Simulation summary

crystal	symmetry	case	method	remark	result
a rearranged form of bare monoclinic ZrO2(001), after adsorbing 2.8 HCl per nm²	-	1.07 nm² cell	r²SCAN+rVV10	a rebuilt layer, which a real surface needn't reach	mean net atomic charge (Bader) of added Cl with 2 Zr neighbours -0.70 e; mean Cl-Zr bond distance for added Cl coordinated to 2 Zr 2.639 Å
fluorinated m-HfO₂(1̄11) with 18.3 F/nm²	-	ligand transfer F* + HBr → Br* + HF, which hands Br to a top Hf atom (originally bonded to 5 F and 3 O), cell area 1.31 nm²	HSE06-D3(BJ)//r²SCAN+rVV10	not checked against measurements; a surface atom is also pulled from its site; other bonds change too; the product has a lower form; the starting site has a lower form; the surface is metastable, as it has a lower form	overall reaction energy, separated reactants to separated products 0.64 eV; energy to desorb the gaseous product 0.85 eV
aqueous conversion of [Hf(C2H3O2)(OH)2(H2O)4]⁺ (distorted dodecahedral, singlet, ligand bound by 2 carboxyl O) to [Hf(C2H3O2)(OH)2(H2O)2]⁺ (octahedral, singlet, ligand bound by 2 carboxyl O)	-	balanced by liquid water; ligand, in any protonation state: acetate	PBE0-D3(BJ)/SMD//B3LYP-D4 with no outer waters	not checked against measurements	standard Gibbs energy change (ΔG°, 25 °C) -7.8 kJ/mol
amorphous Al₂O₃ with a surface OH density of 7.2 nm⁻²	-	O atom (bonded to C and Hf, and to Al of the surface) of intact adsorbed Hf(OEt)4, adsorbed at an areal density of 0.45/nm²	r²SCAN ΔSCF on r²SCAN+rVV10 geometries	its lab check passed, but had no case like this; one small patch, and a learned potential made the glass; the surface is metastable, as it has a lower form; a bond of the surface opens	O 1s core ionization energy (relative to the vacuum level of the surface with no adsorbate, calibrated using one experimental peak) 536.18 eV; O 1s binding energy shift relative to the substrate peak 0.15 eV; O 1s XPS shift due to initial-state effects, measured from the substrate's own peak 0.00 eV; final-state contribution to the O 1s core-level shift relative to the substrate peak 0.15 eV
interstitially dissolved N in the subsurface region of CoSi(100) terminated by Co and Si	-	most favorable subsurface site in the top 2.15 Å for the most weakly adsorbed atom at a coverage of 5.1 N atoms per nm² (4 per supercell), the rest left on the surface	rev-vdW-DF2	magnetic, but relaxed without spin	lowest of the three vibrational frequencies of N (host atoms fixed) 432 cm⁻¹; N vib. freq. (fixed host, 2nd highest of 3 modes) 519 cm⁻¹; highest of three vibrational eigenfrequencies with only the N atom free to move 664 cm⁻¹
a-InZnO (In:Zn = 1:5)	-	Zn atom (bonded to 4 O; 3.87 Å from the defect) at an O vacancy holding two H (charge 0; as two H on metals; the missing O was bonded to 4 Zn; nearest metals Zn at 1.9 Å, Zn at 1.9 Å, Zn at 2.3 Å, Zn at 2.4 Å and Zn at 3.1 Å)	r2SCAN meta-GGA	not checked against measurements; a learned potential made the glass; with the core hole its sign may differ	initial-state zinc 1s core-electron binding energy minus its mean value in the film without defects 0.43 eV; initial-state ΔBE(Zn 1s) vs. the same atom without the defect -0.04 eV
MgZnO₂	Pmc2₁	P dopant on an O site, ordered alloy, substitution at a 2a site surrounded by 2 magnesium and 2 zinc atoms, on average 1.98 Å away	r2SCAN meta-GGA	the spin is unsure	unpaired electron number in the q = +7 state 0.0; unpaired electron number in the q = +5 state 0.0; unpaired electron number in the q = +3 state 0.0; unpaired electron number in the q = 0 state 1; unpaired electron number in the q = -1 state 0.0; m_loc(P), q = 0, PAW-sphere projection 0.33 μ_B
Ni(CH₂CHCH₂)* → Ni* + CH₂CHCH₂* (NiSi₂(111), Si-terminated, precovered with 7.8 Si nm⁻²)	-	A = 1.15 nm²	harmonic transition-state theory on optB88-vdW//rev-vdW-DF2	the same calculation in rev-vdW-DF2 missed its lab check on clean surfaces' barriers; the surface itself rearranges; the saddle has no imaginary mode on a rigid slab; DFT didn't follow the whole path	log10(kf/s⁻¹) at 200 °C 2.0; log10(kf/s⁻¹) at 300 °C 4.1; log10(kf/s⁻¹) at 400 °C 5.6; 300 °C reverse rate constant per site at unit coverages, log10(k/s⁻¹) 2.2
bare (111)-oriented rhodium surface	-	Cl atom (bonded to 3 Rh of the surface) of reacted SiHCl3 (split into Cl2Si (on Rh), H (on Rh) and Cl (on Rh)), adsorbed at an areal density of 1.01/nm²	RPBE ΔSCF on r²SCAN+rVV10 geometries	its lab check passed, but had no case like this; other products may be lower	binding energy of the Cl 2p3/2 photoemission line (zero at the Fermi level, calibrated using one measured line) 198.68 eV
α-cristobalite SiO₂(101) surface with 4.9 single silanol groups per nm²	-	band of the rock of CH3 bonded to Si (mixed with the antisymmetric Si-C stretch of CH3 bonded to Si; the 2nd highest in wavenumber of 3 such; 2 modes per cell) at the reacting site before the step O-SiMe3* + [AlMe2(OiPr)]2 → O-Al2Me3(OiPr)2* + SiMe4 (earlier: SiMe3(NMe2) binds at O-H and loses NMe2 as HNMe2), simulation cell of 1.6 nm²	r²SCAN+rVV10	such values missed their lab check in r2SCAN+rVV10	harmonic wave number of the lowest-energy mode in the band 758 cm⁻¹; upper end of the band's harmonic frequency range 768 cm⁻¹
*CHOH → *COH + *H on NiAl(100) (Al-terminated)	-	-	optB88-vdW//rev-vdW-DF2	not checked against measurements	energy change of the surface reaction, each species adsorbed on its own 0.36 eV
gaseous Mn(CF3)(CO)4	-	name: tetracarbonyl(trifluoromethyl)manganese	ωB97M-V//ωB97X-D3(BJ)	-	Mn(3d) character of the attached electron's orbital at the anion's equilibrium geometry 47 %; C(2p) character of the attached electron's orbital at the anion's equilibrium geometry 28 %; O(2p) character of the attached electron's orbital at the anion's equilibrium geometry 12 %; C(2s) character of the attached electron's orbital at the anion's equilibrium geometry 5 %; fraction of the excess-electron orbital not spanned by the occupied free-atom shells at the anion equilibrium geometry 5 %; RMS radius of the excess-electron orbital in the relaxed anion 1.7 Å
F-terminated bixbyite In₂O₃(111) (3.4 F nm⁻²)	-	reaction In(NH2)* + 2 F* → In vacancy + InF2(NH2)(g) at a top In atom (originally bonded to 3 O and 3 F), cell area 1.78 nm²	RPBE//r²SCAN+rVV10	not checked against measurements	desorption energy of the volatile etch product 3.59 eV
C54-TiSi₂(001), restructured from the clean surface, after adsorbing 15.3 O per nm²	-	removal of one surface atom as SiO(g), cell area 1.57 nm²	rev-vdW-DF2//r²SCAN+rVV10	not checked against measurements; a rebuilt layer, which a real surface needn't reach; an upper bound; r2SCAN+rVV10's magnetism here may be an artefact	energy of removal at the most favourable site found, using surface ligands where any are needed 4.82 eV
gallium(III) arsenide (GaAs)	-	complex of a Ga vacancy defect and a Zn dopant on a Ga site, total magnetic moment 2 μB for q = 0 and 1 μB for q = -1	HISS	the same atoms are lower as another defect; it has rearranged away from the named sites; this method missed its lab check	acceptor ionization energy (0/−) 0.74 eV; (0/−) acceptor level below the conduction band 0.98 eV
bare anatase TiO2(101)	-	reaction SiCl3* → SiCl2* + Cl* (further dissociation; following Si2Cl6 → SiCl3* + SiCl3*; the grafted Si is bonded to one O of the surface; SiCl3 = trichlorosilyl), 1.16 nm² cell	RPBE//r²SCAN+rVV10	not checked against measurements; other bonds change too	Ea from the start of the path 1.83 eV; reverse reaction barrier 1.08 eV
cadmium telluride (CdTe)	-	Te vacancy defect, net charge +2 e	r2SCAN meta-GGA	such values missed their lab check, which had only other elements	initial-state Cd 3d core-level shift (CLS) in binding energy vs. pristine bulk, mean over 4 atoms 3.6 Å from the defect centre 0.87 eV; initial-state Te 3d core-level shift (CLS) in binding energy vs. pristine bulk, mean over 12 atoms 4.7 Å from the defect centre 0.58 eV
the reaction Al(CH3)(Cp)* → Al(CH3)* + (Cp)* on Al-terminated Ni2Al3(10-11)	-	-	rev-vdW-DF2	this method puts whole depositions too far uphill	energy change of the surface reaction, each species adsorbed on its own -0.95 eV
a-InGaO (In:Ga = 1:5)	-	H atom (neighbours Ga at 1.77 Å (which has 3 O), In at 1.86 Å (5 O); nearest O at 2.51 and 2.54 Å) at an O vacancy holding one H (charge -1; as H on metal; the missing O was bonded to 1 In and 2 Ga; nearest metals Ga at 1.3 Å, Ga at 2.0 Å, In at 2.2 Å, Ga at 3.5 Å and Ga at 3.6 Å)	HSE06 on r²SCAN geometries	such values missed their lab check, which had only other elements; a learned potential made the glass; metals trap two of the electrons, and in HSE06 such forms are almost never as stable as charge +1	²H quadrupole coupling constant C_Q 0.056 MHz; EFG asymmetry parameter η 0.41
amorphous In-Ga-Zn-O (In:Ga:Zn = 5:1:6)	-	O atom (bonded to 1 Ga and 3 Zn; 2.90 Å from the defect) at an O vacancy holding one H (charge +1; as H on metal; the missing O was bonded to 2 In and 1 Ga; nearest metals Ga at 1.8 Å, In at 2.5 Å, In at 2.5 Å, Zn at 3.2 Å and In at 3.6 Å)	r2SCAN meta-GGA	such values missed their lab check; a learned potential made the glass	NQCC C_Q for ¹⁷O 1.83 MHz; EFG asymmetry parameter η 0.55
gas-phase oxidative addition Rh(C₂H₄)₂(acac) + Si₂H₆ → Rh(C₂H₄)₂(SiH₃)₂(acac), acac = pentane-2,4-dionate	-	acac: acetylacetonate	transition-state theory with Eckart tunneling on r²SCAN-D4//ωB97X-D3(BJ)	the same calculation in ωB97M-V missed its lab check on rates; may be far slower at low pressure	log10 k at 100 °C (high-pressure limit, k in cm³ molecule⁻¹ s⁻¹) -22.4; log10 k at 200 °C (high-pressure limit, k in cm³ molecule⁻¹ s⁻¹) -20.8; log10 k at 300 °C (high-pressure limit, k in cm³ molecule⁻¹ s⁻¹) -19.8; log10 k at 400 °C (high-pressure limit, k in cm³ molecule⁻¹ s⁻¹) -19.0
h-boron nitride	P6₃/mmc	complex of a N-on-B antisite defect and a C dopant on a B site, at the measured lattice, charge 0, spin 1/2, about C1 symmetry, nucleus: N with 2 N at 1.40 to 1.41 Å, part of the defect and with the most spin	HSE06 hybrid DFT	-	PAW-sphere p spin population of the atom 0.499 electrons
ZrSi2	Cmcm	Ni on Si's site, the lowest of the inequivalent sites	r2SCAN meta-GGA	-	Bader charge on Ni -1.05 e; Ni site moment, m(Ni) 0 μ_B; defect relaxation volume -1.1 Å3; closest Ni-Si contact 2.21 Å; closest Ni-Zr contact 2.75 Å
Hf₀.₅Zr₀.₅O₂:Tm (12.5 cat%) in the monoclinic P21/c phase with compensating V_O on 3.12% of sites	-	cell and ions relaxed to zero stress, single Hf₁₄Zr₁₄Tm₄O₆₂ SQS cell	r²SCAN+rVV10	not checked against measurements	shortest edge length of the pseudo-cubic unit cell 5.154 Å; intermediate pseudocubic lattice constant 5.212 Å; longest pseudocubic lattice parameter 5.306 Å